DFT results

wurtzite AlN in #186, substitutional Co on the Al site (Co_Al), charge -2, spin 1, about C1 symmetry, nucleus: N with 3 Al at 1.81 to 1.82 Å and 1 Co at 2.11 Å, 2.11 Å from the atom with the most spin by r2SCAN on HSE06 geometries (remark: the sign means little, as η is near 1) => e²Qq/h (¹⁴N) -0.42 MHz
wurtzite GaN in #186, defect pair of substitutional Mn on the Ga site and substitutional S on the N site (Mn_Ga–S_N), charge 0, spin 5/2, about Cs symmetry, nucleus: N with 3 Ga at 1.91 Å and 1 Mn at 2.03 Å, 2.03 Å from the atom with the most spin by r2SCAN on HSE06 geometries => e²Qq/h (¹⁴N) -1.65 MHz, Voronoi atomic spin population ρ 0.084 electrons